When the (010) surface of Cr2B3 (Cmcm) (ending in Cr over B) is calculated with r2SCAN, the surface energy is 3.1 J/m².

When a (1 0 0)-oriented LiN₃ surface (C2/m) (top layer N, then LiN) is calculated with r2SCAN, the surface energy is 0.2 J/m².

We ran r2SCAN on a (0 1 0)-oriented TmPdGa₂ surface (Cmcm) (top layer Pd, then 2 Ga) and found that its surface energy is 1.3 J/m².

We ran r2SCAN on the (111) surface of Ni2TiIn (Fm-3m) (ending in half a plane of In over Ni) and found that its surface energy is 2.0 J/m².